an orthorhombic Ba$_3$P$_4$(010) slab (space group No. 43) (18.3 Å film) was studied in GGA-PBE, where its γ$_{surf}$ equals 0.45 J m-2.